First-principles data

Ir(C2H4)(ads) → Ir(ads) + C2H4(ads) on Ir(111) was studied in harmonic transition-state theory on rev-vdW-DF2 (remark: this method missed its lab check on barriers), where its log10 k_fwd (s⁻¹) at 200 °C equals 0.6, its log10 k_fwd (s⁻¹) at 300 °C equals 2.5, its log10 k_fwd (s⁻¹) at 400 °C equals 3.9 and its log10 of the reverse reaction rate per site in s⁻¹ at unit coverages and 300 °C equals 9.2.
Within harmonic transition-state theory on RPBE//rev-vdW-DF2, the reaction Mo((CH3)3CN)2(N(CH3)2)2* → Mo((CH3)3CN)(N(CH3)2)2* + (CH3)3CN* on Mo(110) is found to have a log10 k_fwd (s⁻¹) at 200 °C of 11.5, a log10 k_fwd (s⁻¹) at 300 °C of 11.9, a log10 k_fwd (s⁻¹) at 400 °C of 12.2, a log10 of the reverse reaction rate per site in s⁻¹ at unit coverages and 300 °C of -10.0 and a log10 of the probability of reaction per surface impingement from the gas at 300 °C of -7.7.
Within harmonic transition-state theory on optB88-vdW//rev-vdW-DF2, the reaction SiH3CH3* → SiH2CH3* + H* on Si-terminated ZrSi2(021) (axes c < a < b) (remark: the same calculation in rev-vdW-DF2 missed its lab check on barriers; DFT didn't follow the whole path) is found to have a log10 k_fwd (s⁻¹) at 200 °C of 9.6, a log10 k_fwd (s⁻¹) at 300 °C of 10.1, a log10 k_fwd (s⁻¹) at 400 °C of 10.4, a log10 of the reverse reaction rate per site in s⁻¹ at unit coverages and 300 °C of 0.0 and a log10 of the probability of reaction per surface impingement from the gas at 300 °C of -1.4.
Within harmonic transition-state theory on RPBE//rev-vdW-DF2, W(C2H5)Cl4* dissociation to W(C2H4)Cl4* + H* at the (110) surface of tungsten is found to have a log10 k_fwd (s⁻¹) at 200 °C of 1.9, a log10 k_fwd (s⁻¹) at 300 °C of 3.7, a log10 k_fwd (s⁻¹) at 400 °C of 5.0 and a log10 of the reverse reaction rate per site in s⁻¹ at unit coverages and 300 °C of -1.9.
the reaction SiBr3CH3* → SiBr2CH3* + Br* on Si-terminated NbSi2(10-12) was studied in harmonic transition-state theory on RPBE//rev-vdW-DF2 (remark: the surface itself rearranges; the reactant is unbound in this method, so this means little), where its log10 k_fwd (s⁻¹) at 200 °C equals 6.8, its log10 k_fwd (s⁻¹) at 300 °C equals 7.8 and its log10 k_fwd (s⁻¹) at 400 °C equals 8.5.
Within harmonic transition-state theory on optB88-vdW//rev-vdW-DF2, the dissociation of adsorbed RhI3 into adsorbed RhI2 and I on the Al/Rh-terminated RhAl(110) surface (remark: the same calculation in rev-vdW-DF2 missed its lab check on barriers) is found to have a log10 k_fwd (s⁻¹) at 200 °C of 11.6, a log10 k_fwd (s⁻¹) at 300 °C of 11.8, a log10 k_fwd (s⁻¹) at 400 °C of 11.8, a log10 of the reverse reaction rate per site in s⁻¹ at unit coverages and 300 °C of 9.8 and a log10 of the probability of reaction per surface impingement from the gas at 300 °C of 0.0.
Within harmonic transition-state theory on optB88-vdW//rev-vdW-DF2, the elementary step CH3C(O)CHC(CH2)O* → CH3C(CH)O* + CH2CO* on Si-terminated RhSi(011) in the MnP structure (b < a < c setting) (remark: the same calculation in rev-vdW-DF2 missed its lab check on barriers) is found to have a log10 k_fwd (s⁻¹) at 200 °C of -1.3, a log10 k_fwd (s⁻¹) at 300 °C of 1.2, a log10 k_fwd (s⁻¹) at 400 °C of 2.9 and a log10 of the reverse reaction rate per site in s⁻¹ at unit coverages and 300 °C of 6.0.
Within harmonic transition-state theory on optB88-vdW//rev-vdW-DF2, the reaction between surface-bound HCl and O that leaves OH and Cl adsorbed on a δ-Ni2Si(100) surface terminated by nickel (Miller indices for b < a < c) (remark: the same calculation in rev-vdW-DF2 missed its lab check on barriers) is found to have a common logarithm of the rate constant of the forward reaction in s⁻¹ per site, at 200 °C and unit coverages of 10.4, a common logarithm of the rate constant of the forward reaction in s⁻¹ per site, at 300 °C and unit coverages of 10.8, a common logarithm of the rate constant of the forward reaction in s⁻¹ per site, at 400 °C and unit coverages of 11.0 and a log10 of the reverse reaction rate per site in s⁻¹ at unit coverages and 300 °C of 2.6.
Within harmonic transition-state theory on rev-vdW-DF2, the reaction Hf(N(CH3)2)2(NH2)* → Hf(N(CH3)2)2(NH)* + H* on Hf/N-terminated HfN(100) (remark: this method missed its lab check on barriers; the program warned about an electronic state; the barrier may be too low, as DFT didn't follow the whole path) is found to have a log10 k_fwd (s⁻¹) at 200 °C of 6.2, a log10 k_fwd (s⁻¹) at 300 °C of 7.3, a log10 k_fwd (s⁻¹) at 400 °C of 8.2 and a log10 of the reverse reaction rate per site in s⁻¹ at unit coverages and 300 °C of 0.6.
Within harmonic transition-state theory on rev-vdW-DF2, the reaction Ru(chd)(CO)3* + O* → Ru(cyclo[CH2CHCHCHCHCH])(CO)3* + OH* on Ru(10-15) (chd: 1,3-cyclohexadiene) (remark: this method missed its lab check on barriers; the barrier may be far too high, as the path may not begin at the reactant's lowest pose) is found to have a common logarithm of the rate constant of the forward reaction in s⁻¹ per site, at 200 °C and unit coverages of -0.1, a common logarithm of the rate constant of the forward reaction in s⁻¹ per site, at 300 °C and unit coverages of 2.3, a common logarithm of the rate constant of the forward reaction in s⁻¹ per site, at 400 °C and unit coverages of 4.0 and a log10 of the reverse reaction rate per site in s⁻¹ at unit coverages and 300 °C of -7.1.
cleavage of chlorine from surface-bound SiCl3, with SiCl2 and Cl both staying adsorbed, on CoSi2(111) terminated by silicon was studied in harmonic transition-state theory on optB88-vdW//rev-vdW-DF2 (remark: the same calculation in rev-vdW-DF2 missed its lab check on barriers), where its log10 k_fwd (s⁻¹) at 200 °C equals 8.6, its log10 k_fwd (s⁻¹) at 300 °C equals 9.3, its log10 k_fwd (s⁻¹) at 400 °C equals 9.8 and its log10 of the reverse reaction rate per site in s⁻¹ at unit coverages and 300 °C equals 10.5.
Within harmonic transition-state theory on r2SCAN+rVV10//rev-vdW-DF2, the reaction chain-C6* → CCCC* + C2* on Si-terminated C54-TiSi2(111) (chain-C6: a chain of bare carbon atoms) (remark: the same calculation in rev-vdW-DF2 missed its lab check on barriers; the surface itself rearranges) is found to have a log10 k_fwd (s⁻¹) at 200 °C of 3.1, a log10 k_fwd (s⁻¹) at 300 °C of 4.9, a log10 k_fwd (s⁻¹) at 400 °C of 6.2 and a log10 of the reverse reaction rate per site in s⁻¹ at unit coverages and 300 °C of 10.8.
Within harmonic transition-state theory on RPBE//rev-vdW-DF2, AlH(CH3)2I* + TiI3* → Ti(CH3)I3* + AlH(CH3)I* on Al3Ti(110) (Al termination) (remark: a bond is so stretched that an adsorbate may be little more than its pieces) is found to have a common logarithm of the rate constant of the forward reaction in s⁻¹ per site, at 200 °C and unit coverages of 2.3, a common logarithm of the rate constant of the forward reaction in s⁻¹ per site, at 300 °C and unit coverages of 3.9 and a common logarithm of the rate constant of the forward reaction in s⁻¹ per site, at 400 °C and unit coverages of 5.0.
Within harmonic transition-state theory on RPBE//rev-vdW-DF2, the dissociation of MoOBr* into MoO* and Br* on Si-terminated hexagonal MoSi2(10-11) (remark: the surface itself rearranges) is found to have a log10 k_fwd (s⁻¹) at 200 °C of 4.2, a log10 k_fwd (s⁻¹) at 300 °C of 5.7, a log10 k_fwd (s⁻¹) at 400 °C of 6.7 and a log10 of the reverse reaction rate per site in s⁻¹ at unit coverages and 300 °C of 8.9.
CH2C(CH)NH2* decomposition to CH2C(C)NH2* + H* over Mo/N-terminated β-Mo2N(001) was studied in harmonic transition-state theory on optB88-vdW//rev-vdW-DF2 (remark: the same calculation in rev-vdW-DF2 missed its lab check on barriers; the program warned about an electronic state), where its log10 k_fwd (s⁻¹) at 200 °C equals 9.8, its log10 k_fwd (s⁻¹) at 300 °C equals 10.4, its log10 k_fwd (s⁻¹) at 400 °C equals 10.8 and its log10 of the reverse reaction rate per site in s⁻¹ at unit coverages and 300 °C equals 9.1.
Within harmonic transition-state theory on r2SCAN+rVV10//rev-vdW-DF2, the reaction SiHCH3* → SiCH3* + H* on Si-terminated TiSi(210) (axes b < c < a) (remark: the same calculation in rev-vdW-DF2 missed its lab check on barriers) is found to have a log10 k_fwd (s⁻¹) at 200 °C of 7.4, a log10 k_fwd (s⁻¹) at 300 °C of 8.5, a log10 k_fwd (s⁻¹) at 400 °C of 9.3 and a log10 of the reverse reaction rate per site in s⁻¹ at unit coverages and 300 °C of 12.4.
the reaction Rh(cyclo[CH2CH2CHCHCH2CHCHCH])(acac)* → Rh(acac)* + cyclo[CH2CH2CHCHCH2CHCHCH]* on Rh(111) (acac: acetylacetonate) was studied in harmonic transition-state theory on r2SCAN+rVV10//rev-vdW-DF2 (remark: the same calculation in rev-vdW-DF2 missed its lab check on barriers; the path may rise further; only an estimate, as no saddle converged; the slab's lower magnetic state isn't used), where its log10 k_fwd (s⁻¹) at 200 °C equals -4.8, its log10 k_fwd (s⁻¹) at 300 °C equals -1.4, its log10 k_fwd (s⁻¹) at 400 °C equals 1.1 and its log10 of the reverse reaction rate per site in s⁻¹ at unit coverages and 300 °C equals 1.6.
the reaction Ta(CH3O)4* → Ta(CH3O)3* + CH3O* on Al-terminated Al3Ta(110) was studied in harmonic transition-state theory on r2SCAN+rVV10//rev-vdW-DF2 (remark: the same calculation in rev-vdW-DF2 missed its lab check on barriers), where its log10 k_fwd (s⁻¹) at 200 °C equals 1.8, its log10 k_fwd (s⁻¹) at 300 °C equals 4.0, its log10 k_fwd (s⁻¹) at 400 °C equals 5.5 and its log10 of the reverse reaction rate per site in s⁻¹ at unit coverages and 300 °C equals 7.6.
Within harmonic transition-state theory on RPBE//rev-vdW-DF2, the dissociation of adsorbed CH3NCH2 into adsorbed CH3NCH and H on the Al/Ir-terminated IrAl(110) surface (remark: the saddle has no imaginary mode on a rigid slab) is found to have a log10 k_fwd (s⁻¹) at 200 °C of 8.6, a log10 k_fwd (s⁻¹) at 300 °C of 9.4, a log10 k_fwd (s⁻¹) at 400 °C of 9.9, a log10 of the reverse reaction rate per site in s⁻¹ at unit coverages and 300 °C of 2.5 and a log10 of the probability of reaction per surface impingement from the gas at 300 °C of -3.8.
Within harmonic transition-state theory on RPBE//rev-vdW-DF2, the reaction CH3C(C)NC* → CH3CC* + CN* on Ni(111) is found to have a log10 k_fwd (s⁻¹) at 200 °C of 0.3, a log10 k_fwd (s⁻¹) at 300 °C of 2.6, a log10 k_fwd (s⁻¹) at 400 °C of 4.2 and a log10 of the reverse reaction rate per site in s⁻¹ at unit coverages and 300 °C of 4.6.
Within harmonic transition-state theory on rev-vdW-DF2, the reaction CH2NH2* → CH2NH* + H* on Ru/Si-terminated CsCl-type RuSi(110) (remark: this method missed its lab check on barriers) is found to have a log10 k_fwd (s⁻¹) at 200 °C of 1.3, a log10 k_fwd (s⁻¹) at 300 °C of 3.4, a log10 k_fwd (s⁻¹) at 400 °C of 4.8 and a log10 of the reverse reaction rate per site in s⁻¹ at unit coverages and 300 °C of 4.8.
the reaction Ni(tmeda)Cl2* + SiCl3* → Ni(tmeda)Cl* + SiCl4* on Si-terminated NiSi2(111) (tmeda: tetramethylethylenediamine) was studied in harmonic transition-state theory on RPBE//rev-vdW-DF2 (remark: close to its periodic image, so may depend on the cell's size; the path may rise further; only an estimate, as no saddle converged), where its common logarithm of the rate constant of the forward reaction in s⁻¹ per site, at 200 °C and unit coverages equals 2.1, its common logarithm of the rate constant of the forward reaction in s⁻¹ per site, at 300 °C and unit coverages equals 3.9, its common logarithm of the rate constant of the forward reaction in s⁻¹ per site, at 400 °C and unit coverages equals 5.1 and its log10 of the reverse reaction rate per site in s⁻¹ at unit coverages and 300 °C equals -1.2.
the reaction Al(N(CH3)2)F* → AlF* + N(CH3)2* on Al-terminated RuAl(100) was studied in harmonic transition-state theory on rev-vdW-DF2 (remark: this method missed its lab check on barriers), where its log10 k_fwd (s⁻¹) at 200 °C equals 2.3, its log10 k_fwd (s⁻¹) at 300 °C equals 4.3, its log10 k_fwd (s⁻¹) at 400 °C equals 5.7 and its log10 of the reverse reaction rate per site in s⁻¹ at unit coverages and 300 °C equals 9.9.
the dissociation of adsorbed Ti(NH3)Br into adsorbed Ti(NH3) and Br on the N/Ti-terminated TiN(100) surface was studied in harmonic transition-state theory on r2SCAN+rVV10//rev-vdW-DF2 (remark: the same calculation in rev-vdW-DF2 missed its lab check on barriers), where its log10 k_fwd (s⁻¹) at 200 °C equals -0.2, its log10 k_fwd (s⁻¹) at 300 °C equals 2.3 and its log10 k_fwd (s⁻¹) at 400 °C equals 4.0.